Calculations on a nanosheet of tin tantalum vanadium sulfide (SnTaVS6) in Cm (1-layer-thick film) with HSE06+D3(BJ) yield a highest spin magnetic moment among all atomic sites of 1.785 μ_B.
Calculations on lithium strontium chromium fluoride (LiSrCrF6) in P312 with mBJ yield a highest spin magnetic moment among all atomic sites of 2.751 μ_B.
Calculations on manganese vanadium zirconium oxide (MnV2ZrO6) in R3 with AM05 yield a highest spin magnetic moment among all atomic sites of 4.370 μ_B.
With PBEsol+U, we obtain for NpOSe in P4/nmm a highest spin magnetic moment among all atomic sites of 2.987 μ_B.
Calculations on barium indium chromium fluoride (BaInCrF6) in P3m1 with r2SCAN yield a highest spin magnetic moment among all atomic sites of 2.541 μ_B.
Calculations on CoTeO3 in Pnma with HISS (remark: not the ground state) yield a highest spin magnetic moment among all atomic sites of 2.732 μ_B.
With HSE06, we obtain for YUO4 in I41/amd a highest spin magnetic moment among all atomic sites of 0.880 μ_B.
With r2SCAN, we obtain for a (110) slab of intermetallic Mn2Ga3 in P4/m (8.5 Å thick film) a highest spin magnetic moment among all atomic sites of 4.155 μ_B.
Calculations on a (001) film of NdTeCl (about 8 Å thick, with S for the outermost Te) with HSE06 yield a highest spin magnetic moment among all atomic sites of 2.875 μ_B.
With r2SCAN+rVV10, we obtain for orthorhombic CuGeO3 (remark: not the ground state) a highest spin magnetic moment among all atomic sites of 0.715 μ_B.
With HSE06, we obtain for tantalum molybdenum rhenium selenide (TaMo2ReSe8) in Pmm2 a highest spin magnetic moment among all atomic sites of 0.444 μ_B.
Calculations on CuAgMnSiS4 in I-4 with WC yield a highest spin magnetic moment among all atomic sites of 4.140 μ_B.